Calculated properties

PBEsol predicts that monoclinic KCsGe2Br6 in Pm (-3% uniaxial strain along [100], other dimensions held) has an E_strained − E_unstrained of 2.253 meV per atom and a uniaxial stress (tension positive) of -0.659 GPa.
MACE-MPA-0 (machine-learned potential) gives trigonal CSiO4 in P-3m1 a volume of 13.8 Å³ per atom.
r²SCAN predicts that cubic ScP in Fm-3m (on the lattice of ScAs) has a N(E) within ~0.2 eV of E_F of 0.095 states/eV per atom.
r2SCAN+D4 predicts that wurtzite CdSe has an energy relative to the rock-salt phase of -80.57 meV per atom.
PBE predicts that ScTaB4 in Pmmm (-1.5% biaxial strain in the (001) plane) has an a-axis lattice constant of 3.053 Å, a cell length b of 3.344 Å, a cell parameter along the c axis of 5.409 Å, a crystal density of 8.093 g/cm^3, a ⟨d_NN⟩ of 1.993 Å and a min. B–1NN distance of 1.771 Å.
LDA predicts that tetragonal ZnMg2O3 in I4/mmm (+0.75% biaxial strain in the (001) plane) has a calculated E_g (direct) of 3.370 eV.
r2SCAN+D3(BJ) predicts that an ultrathin sheet of BAs has a calculated band gap E_g of 0.98 eV.
PBEsol gives NaAgCl2 in R3m (remark: doubtful) a m_h* (harmonic average over directions) of 1.013 m_e.
HSE06@PBE gives cotunnite-type CaH2 in Pnma a calculated band gap E_g of 4.20 eV.
LDA predicts that monoclinic GeSiO4 in P21 (+3% biaxial strain in the (001) plane) has an a-axis lattice constant of 5.040 Å, a cell length b of 5.067 Å, a cell parameter along the c axis of 6.883 Å, a crystal density of 3.112 g/cm^3, a ⟨d_NN⟩ of 1.657 Å and a min. O–1NN distance of 1.611 Å.
PBE predicts that orthorhombic SbAlN2 in Pmc21 has a calculated band gap E_g of 1.28 eV.
PBE predicts that orthorhombic SnTiSi2O8 in Imm2 has a crystal density of 4.933 g/cm^3 and a ⟨d_NN⟩ of 1.815 Å.
PBE predicts that orthorhombic Mo3NbTaTi in Cmm2 (+1.5% shear strain between [001] and [010]) has a N(E) within ~0.2 eV of E_F of 0.964 states/eV per atom.
PBE gives monoclinic Cu3NaF7 in C2/c (-1.5% biaxial strain in the (010) plane) (remark: doubtful) a maximum local spin moment of 0.666 μ_B, an E_strained − E_unstrained of 2.753 meV per atom and an average in-plane normal stress (+ tensile, − compressive) of -1.966 GPa.
PBE gives lautite (CuAsS) (-1% biaxial strain in the (010) plane) a N(E) within ~0.4 eV of E_F of 0.119 states/eV per atom, an E_strained − E_unstrained of 1.631 meV per atom and an average in-plane normal stress (+ tensile, − compressive) of -1.179 GPa.
PBEsol gives NbTaC2 in P4/mmm (on the lattice of HfTaC2) a wavenumber of the lowest-lying optical phonon at the Brillouin zone centre (negative if imaginary) of 169.2 1/cm.
PET-OMat-S (machine-learned potential) predicts that rhombohedral AlInSb2 in R3m has a volume of 33.3 Å³ per atom.
PBE predicts that tetragonal SnPbLa2O6 in I4/m has a volume of 15.9 Å³ per atom.
WC predicts that monoclinic AlInSc4N6 in Cm has a calculated band gap E_g of 0.79 eV.
r²SCAN gives ScInN2 in R-3m a calculated E_g (direct) of 3.016 eV.
PBE gives monoclinic Au4N3Br3 in C2 (remark: doubtful) a N(E) within ~0.2 eV of E_F of 0.194 states/eV per atom.
PBEsol predicts that rhombohedral Ga3InO6 in R-3 has an a-axis lattice constant of 5.133 Å, a cell parameter along the c axis of 27.51 Å, a crystal density of 6.666 g/cm^3 and a ⟨d_NN⟩ of 1.960 Å.
PBE+D3(BJ) gives hexagonal WPF in P-6m2 a ΔH_f of -0.37 eV atom⁻¹.
r²SCAN predicts that orthorhombic AlTiAs in Fdd2 (+3.6% biaxial strain in the (001) plane) has a maximum first-shell Ti–neighbour separation r_max of 2.978 Å and an out-of-plane strain ε_⊥ for the (001) orientation of -0.963 %.